Computed values

r2SCAN predicts that Ni3Pt2 [P21/m] has a bandgap calculated with spin–orbit coupling (SOC) of 0.00 eV.
r2SCAN predicts that La5Nb2O12 [C2/m] has a La 5d orbital occupancy per atom of 1.1, an occupied La 5d band center relative to the valence band maximum of -4.20 eV, a La 4f orbital occupancy per atom of 0.2, an occupied La 4f band center relative to the valence band maximum of -3.30 eV, a Nb 4d orbital occupancy per atom of 2.7 and an occupied Nb 4d band center relative to the valence band maximum of -5.33 eV.
r2SCAN+U gives Fr2AgCoF6 [Immm] a Co–F nearest-neighbor distance of 1.92 Å, an Ag–F nearest-neighbor distance of 2.39 Å and a Fr–F nearest-neighbor distance of 3.14 Å.
r2SCAN gives ScPdGa [P-62m] a V/N of 17.2 Å^3/atom.
r2SCAN gives Ta2V3C4 [C2/m] a free-carrier plasma frequency of 3.84 eV, a Fermi-surface rms average of vF of 3.85 ×10⁵ m/s, a figure of merit ρ0λ of 13.8 ×10⁻¹⁶ Ω m², a minimum plasma frequency of 3.34 eV, a max. plasma freq. of 4.25 eV and a ρλ product along the best axis of 11.8 ×10⁻¹⁶ Ω m².
r2SCAN gives Sc3Sn4 [Cmcm] a ρλ along the worst axis of 32.7 ×10⁻¹⁶ Ω m².
r2SCAN+U shifted to the HSE06 gap gives MgNi2AsO6 [P1] a calculated optical absorption onset relative to Eg of 0.03 eV, a photon energy at which the direct absorption coefficient reaches 10 μm⁻¹ of 2.28 eV, a direct absorption coefficient at 589 nm of 0.00 per μm and an ideal solar cell efficiency for a 0.5 μm thick absorber with direct absorption only of 17.5 %.
r2SCAN+rVV10 predicts that TaV3Te8 [P-6m2] has a ρλ along the worst axis of 99.5 ×10⁻¹⁶ Ω m² and a transport spin polarization Pt of -12 %.
r2SCAN predicts that Cs2IrF7 [C2/c] has an Ir–F nearest-neighbor distance of 1.93 Å and a Cs–F nearest-neighbor distance of 2.91 Å.
r2SCAN gives Ag2Au [Immm] a free-carrier plasma frequency of 8.23 eV, a Fermi-surface rms average of vF of 13.6 ×10⁵ m/s, a figure of merit ρ0λ of 10.1 ×10⁻¹⁶ Ω m², a minimum plasma frequency of 7.98 eV, a max. plasma freq. of 8.40 eV and a ρλ product along the best axis of 9.70 ×10⁻¹⁶ Ω m².
r2SCAN+rVV10 predicts that Cs2BiInBr6 [P21/c] has a formation energy per atom of -1.34 eV atom⁻¹.
r2SCAN predicts that Ir3PdSi4 [Pm] has a V/N of 14.4 Å^3/atom.